Calculated properties

r2SCAN+rVV10 run on wz-ZnO with Ge and compensating vacancies on 4.17% and 4.17% of the cation lattice sites, respectively, stress-free, one quasi-random Zn44Ge2O48 cell, uniform polarization reversal through the layered hexagonal structure finished: volume per cation site (at the transition state) = 22.29 Å³, c/a ratio (at the transition state) = 1.302, theoretical band gap (at the transition state) = 1.25 eV
PBEsol on HSE06 geometries run on 4H-silicon carbide, P-Ti pair (P(Si)–Ti(Si)), 4H polytype, charge 0, spin 1/2, on the quasi-cubic site of Si and the quasi-cubic site of Si, about C1 symmetry, nucleus: P with 4 C at 1.75 to 1.83 Å, part of the defect, 3.16 Å from the atom with the most spin finished: net spin on the atom (in its Voronoi cell) = 0.027 electrons
rev-vdW-DF2 run on the reaction Si3H8* → SiH3SiHSiH3* + H* on Si-terminated TaSi2(10-12) precovered with 7.9 CH3 per nm², 1.53 nm² cell (remark: this method missed its lab check on clean surfaces' barriers; the layer has a lower arrangement that the search missed; the saddle has no imaginary mode on a rigid slab; the surface itself rearranges; counts from the reactant's rearranged layer; the top may be too high, as its layer is in a higher form than the reactant's; any barrier to entering the layer is left out; the saddle is mainly another motion than the bond's breaking; further bonds break past the saddle) finished: energy of the transition state relative to the gas-phase reactant = 1.20 eV
TASK on r2SCAN geometries run on BP (F-43m) with Si on 1.56% of the B sites (6.7×10²⁰ cm⁻³), periodic array of neutral dopants, at the undoped r2SCAN lattice, no spin-orbit coupling (remark: not checked against measurements) finished: Fermi level above the conduction band edge = 0.197 eV
PBEsol on rescaled r2SCAN geometries run on Ti2CN [I41/amd], interstitial F, most stable site, F takes a site of N and pushes that atom out, F next to 6 Ti and 2 C and 1 N, one N atom moved from its own site to a site of C, host C displaced off the lattice sites, F taken from F2 gas (remark: not checked against measurements; the lowest interstitial has a host atom off its site, which may take a high barrier to reach; in the undisturbed crystal it would dissolve less, bind to vacancies much more strongly and perhaps move faster) finished: solution energy (without zero-point energy) = 0.87 eV, solution energy (with zero-point energy from r2SCAN) = 0.90 eV
ωB97X-D3(BJ) run on reactant complex of the gas-phase ligand exchange Ni(tmeda)Cl2 + SiH3N(CH3)2 → Ni(N(CH3)2)(tmeda)Cl + SiH3Cl, triplet; tmeda: tetramethylethylenediamine finished: Ni-Cl distance (bond that the reaction breaks) = 2.29 Å, Ni-Cl Mayer bond order (bond that the reaction breaks) = 0.68, Si-N distance (bond that the reaction breaks) = 1.79 Å, Si-N Mayer bond order (bond that the reaction breaks) = 0.88, Ni-N distance (bond that the reaction forms) = 2.23 Å, Ni-N Mayer bond order (bond that the reaction forms) = 0.33
r2SCAN-D4/SMD//B3LYP-D4 with 12 explicit outer waters run on complexation reaction [Ga(H₂O)₆]³⁺ + C₆H₁₈N₄ = [Ga(C₆H₁₉N₄)(OH)(H₂O)₂]³⁺ + 3 H₂O in water, ligand, in any protonation state: triethylenetetramine (remark: the same calculation in ωB97M-V/SMD missed its lab check; the method's mean absolute error on like measurements is 2.9 log units) finished: log10 of the binding constant at 25 °C = 20.9
r2SCAN+rVV10//rev-vdW-DF2 run on chd adsorbed on Mo(110) precovered with 3.6 N(CH3)2 per nm², 1.12 nm² cell, chd: 1,3-cyclohexadiene (remark: the same calculation in rev-vdW-DF2 missed its lab check on clean surfaces; the layer rearranges into a higher form than its reference, and a lower one may exist) finished: adsorption energy (negative if bound) = -1.49 eV, change in adsorption energy from the clean surface (positive if weaker) = 1.55 eV
RPBE//rev-vdW-DF2 run on Al(acac)I2 adsorbed on Al-terminated Ni2Al3(10-11), acac: acetylacetonate (remark: the same calculation in rev-vdW-DF2 missed its lab check on binding energies; some starts fell apart, so it may be short-lived) finished: harmonic free energy of adsorption at 10 Pa (200 °C) = 0.65 eV, harmonic free energy of adsorption at 10 Pa (300 °C) = 0.98 eV, harmonic free energy of adsorption at 10 Pa (400 °C) = 1.31 eV
RPBE//rev-vdW-DF2 run on reaction TaHCp2* → TaCp2* + H* on N-terminated ε-TaN(10-11) (remark: an adsorbate's ring lies on the surface, and has nearly left its metal) finished: activation barrier from the adsorbed reactant = 0.50 eV
DD-r2SCAN run on monoclinic HfO2 [P21/c], vacancy of Hf next to interstitial H, net spin 1 μB at charge -2 and 0 μB at charge -3 (remark: one charge is never the lowest (negative U)) finished: mass-weighted displacement ΔQ between the charge states (-2/-3) = 3.62 amu^½ Å, largest displacement of an atom between the charge states (-2/-3) = 0.57 Å
DFT (PBEsol) run on S adatom on W(211) (remark: the same calculation in r2SCAN+rVV10 missed its lab check on barriers) finished: hopping diffusion barrier in the easiest direction = 0.263 eV, hopping diffusion barrier in the second easiest direction = 0.376 eV
PBEsol on r2SCAN+rVV10 geometries run on freestanding (100)-oriented HfO₂ thin film 6 cation layers thick, cut from the ferroelectric orthorhombic Pca2_1 phase, polar axis c, 1×2 cell, bare, doped with 2 In for Hf and 1 O vacancy per 51 Å² cell, dopants in the outermost cation layer (remark: not checked against measurements; the doped film is only metastable) finished: solution energy (taking up bixbyite In2O3 and giving off monoclinic HfO2) = 0.135 eV per In, change on doping in the vacuum-level step (face near the dopants minus far face) = -0.13 eV
rev-vdW-DF2 run on the reaction Ir(acac)(CO)2* → Ir(acac)(CO)* + CO* on Ir(211) precovered with 2.2 Si per nm², 1.82 nm² cell, acac: acetylacetonate (remark: this method missed its lab check on clean surfaces' barriers; it binds differently on the clean surface) finished: energy of the transition state less that on the clean surface, both relative to the gas = 1.06 eV
one-shot HSE06 on r2SCAN+rVV10 orbitals and geometries run on vacuum-separated ZrO₂ (101) slab containing 6 cation planes and constructed from the tetragonal structure (space group P42/nmc), indexed on a 3.6 × 3.6 × 5.2 Å cell, bare, doped with 1 Ta for Zr and 1 N for O per 45 Å² cell, dopants in the second cation layer (remark: the same calculation in r2SCAN+rVV10 missed its lab check) finished: segregation energy from the film's middle (negative if favorable) = -0.316 eV per Ta
DD-PBE0 on HSE06 geometries run on IGZO [P2/m], Li-F pair (Li(Zn)–Fᵢ), Ga and Zn ordered in rows, charge -1, spin 1/2, about C1 symmetry, nucleus: In with 6 O at 2.14 to 2.23 Å, 5.04 Å from the atom with the most spin (remark: the isotropic part lacks core polarization) finished: isotropic ¹¹⁵In hyperfine coupling a = -3.76 MHz, axial ¹¹⁵In hyperfine coupling b (A∥ = a + 2b) = 0.17 MHz
r2SCAN meta-GGA run on amorphous form of Ga₂O₃, Ga atom (bonded to 4 O; 3.27 Å from the defect) at an O vacancy (charge 0; the missing O was bonded to 3 Ga; nearest metals Ga at 1.4 Å, Ga at 1.5 Å, Ga at 2.3 Å, Ga at 3.3 Å and Ga at 3.3 Å) (remark: such values missed their lab check; a learned potential made the glass; the sign means little, as η is near 1) finished: quadrupole coupling C_Q of ⁷¹Ga = -18.6 MHz, field-gradient asymmetry η = 0.97
HSE06 hybrid DFT run on O vacancy near the polar 4H-SiC/SiO₂ interfaces (model 3), 0.8 Å into the amorphous SiO2 from interface 1, the Si face, (0001), of 4H-SiC against SiO2, at a site bonded to 2 Si (remark: one site in one model) finished: net spin moment (charge state +1) = 1 μB, shortest distance across the vacancy, Si-Si (charge state +1) = 3.20 Å, largest Hirshfeld spin of one atom, on Si (charge state +1) = 0.64 μB
G0W0@ωB97X-D3(BJ)//ωB97X-D3(BJ) run on gaseous NbCl5(C2H4), name: pentachloro(ethylene)niobium (remark: not checked against measurements) finished: binding energy of occupied level 7 (counted from the highest, with levels of like energy grouped) = 13.6 eV, binding energy of occupied level 8 (counted from the highest, with levels of like energy grouped) = 14.1 eV, binding energy of occupied level 9 (counted from the highest, with levels of like energy grouped) = 14.2 eV, binding energy of occupied level 10 (counted from the highest, with levels of like energy grouped) = 15.7 eV, binding energy of occupied level 11 (counted from the highest, with levels of like energy grouped) = 17.2 eV, binding energy of occupied level 12 (counted from the highest, with levels of like energy grouped) = 20.4 eV
r2SCAN+rVV10 run on amorphous Si3N4 with 4.3 NH2 and 4.3 NH per nm², etch step (*N)3Si(OH) + H2O(g) + H2O(g) → (*N)2Si(OH)2 + *NH + H2O(g) (H2O breaking the Si-N back bond, with a second H2O as the proton's relay), at the Si that starts bonded to O at 1.65, N at 1.74, N at 1.75 and N at 1.77 Å, whose 1.75 Å bond breaks, 1.16 nm² cell (remark: one patch of a glass that a learned potential made; one site of one small amorphous model; the surface is metastable, as it has a lower form) finished: lower bound on the transition state's imaginary frequency = 913 cm-1
r2SCAN-D4/SMD//B3LYP-D4 with no outer waters run on aqueous conversion of [Hf(C6H12NO3)(OH)(H2O)2] (capped octahedral, singlet, ligand bound by 3 alcohol O and 1 amine N) to [Hf(C6H12NO3)(OH)(H2O)] (octahedral, singlet, ligand bound by 3 alcohol O and 1 amine N), balanced by liquid water; ligand, in any protonation state: triethanolamine (remark: not checked against measurements) finished: standard Gibbs energy change at 25 °C = 0.5 kJ/mol
r2SCAN+rVV10//rev-vdW-DF2 run on fluorine loss from adsorbed SiF₂I₂ (SiF₂I₂* → SiFI₂* + F*) on the Si/Ti-terminated C54-TiSi₂(131) slab with bulk axes a < b < c (remark: the same calculation in rev-vdW-DF2 missed its lab check; it probably has a faster way to split; only an estimate, as no saddle converged; a reactant or product has no intact minimum) finished: energy of the transition state relative to the gas-phase reactant = -1.15 eV
DFT-LDA run on 16-formula-unit anatase TiO₂ cell containing 1 substitutional Lu_Ti and 1 interstitial H_i, lowest arrangement found, stress-free, space group Pm, the ideal anatase cell's axes a ≤ b (remark: not checked against measurements; includes local shifts around the defects) finished: mean polar displacement of Ti along a = 0.006 Å, mean polar displacement of Ti along b = 0.000 Å, mean polar displacement of Ti along c = 0.003 Å, ionic polarization from formal charges = 0.2 μC/cm²
r2SCAN on HSE06 geometries run on rock-salt magnesium oxide, Fe incorporated on the Mg sublattice (Fe(Mg)), charge 0, spin 2, about C2h symmetry, nucleus: O with 5 Mg at 2.10 to 2.12 Å and 1 Fe at 2.12 Å, 2.12 Å from the atom with the most spin, mean of 2 alike (remark: in a test radical the isotropic part was over 25% off the all-electron value) finished: isotropic ¹⁷O hyperfine coupling a = -11.9 MHz, axial ¹⁷O hyperfine coupling b (A∥ = a + 2b) = -1.88 MHz